First-principles data

Q: What does r²SCAN+SOC give for Si substituting for Ge in LaYGeSe (R3m) (1 in 7) (remark: doubtful: the average over energy may be far from the value at the Fermi level itself, and can even change the other way)?
A: The density of states within about 0.4 eV of the Fermi level is 0.263 states/eV per atom.

Experiment gives Al2O3 (phase not stated) an electron affinity of 1.92 eV.
Task: estimate the DFT (r2SCAN) result for the Al$_2$O$_3$ (010) surface (C2/c, #15) (d$_{slab}$ = 11.5 Å).
Answer: electron affinity 3.1 eV

Task: estimate the DFT (PBEsol) result for a neutral O vacancy (site 1 of 2) in K2AuAgO4 (Amm2) (32-atom cell, from the pure elements).
Answer: formation energy 1.8 eV

Task: estimate the DFT (PBEsol) result for Cl$_6$K$_2$S (C2/m, #12).
Answer: formation energy -1.1 eV per atom

Q: What does DFT (r2SCAN) give for the Au$_3$Ni$_4$ (100) surface (I4/mmm, #139) (d$_{slab}$ = 5.5 Å) (remark: doubtful)?
A: The work function is 4.7 eV.

Task: estimate the DFT (PBEsol) result for a neutral vacancy on the Te sublattice (site 5 of 6) in HgTe$_2$Zn (P1, #1) (vs. pure elements, 24 atoms/cell).
Answer: formation energy 1.3 eV

Q: What does hybrid DFT (HSE06) give for the Ag$_2$HgI$_4$ (101) surface (I$\bar{4}$2m, #121) (d$_{slab}$ = 11.3 Å)?
A: The electron affinity is 3.9 eV.

Q: What does DFT (r2SCAN) give for Zn substituting for Au in Lu2Au2In (P4/mbm) (1 in 12)?
A: The density of states within about 0.4 eV of the Fermi level is 0.502 states/eV per atom.

Q: What does DFT (PBEsol) give for LiRhS$_2$ (P$\bar{3}$m1, #164)?
A: The bulk modulus is 76 GPa.

Q: What does r²SCAN-L give for a neutral interstitial H atom in Al$_3$BN$_2$P$_2$ (P3m1, #156) (32-atom simulation cell)?
A: The density of states within about 0.4 eV of the Fermi level is 0.057 states/eV per atom.

Task: estimate the HSE12 result for Cl$_6$LiRbSn (P312, #149).
Answer: theoretical smallest direct gap 4.950 eV

Task: estimate the DFT-LDA result for a neutral vacancy on the Ba sublattice in BBaPRu$_2$ (I4mm, #107) (vs. pure elements, 25 atoms/cell) (remark: doubtful: it includes the strain energy of another functional's geometry).
Answer: formation energy 3.7 eV

Q: What does HSE06+D3(BJ) give for Ge$_2$Se$_{10}$Sn$_3$ (C2/m, #12)?
A: The theoretical smallest direct gap is 0.861 eV.

Task: estimate the DFT (PBEsol) result for Al$_2$Mn$_3$Re (Amm2, #38) (remark: doubtful: it relaxed to a cell whose proportions differ from the given one's by over 8%).
Answer: density of states within about 0.4 eV of the Fermi level 0.688 states/eV per atom, shear modulus (Hill average) 138.4 GPa, Young's modulus (Hill average) 347.0 GPa, highest zone-centre vibration of the computed cell 387.4 cm⁻¹, energy of mixing from Mn2Al and Re2Al in the I4/mmm structure 19.80 meV/atom and Poisson's ratio (Hill average) 0.254

Task: estimate the DFT (r2SCAN) result for Cl replacing Se (14-fold site) in La$_4$N$_2$Se$_3$ (C2/c, #15) (1 of 12 replaced).
Answer: lattice constant a 13.39 Å, lattice constant b 10.39 Å, lattice constant c 6.587 Å, mean distance from the doped site to its 14 nearest neighbours 3.455 Å and change in volume per atom -0.512 %

Task: estimate the DFT (PBEsol) result for La replacing Y in F$_7$SnY (P2$_1$, #4) (1 of 4 replaced).
Answer: lattice constant a 6.005 Å, lattice constant b 5.801 Å, lattice constant c 8.230 Å, mean distance from the doped site to its 8 nearest neighbours 2.374 Å and change in volume per atom 3.135 %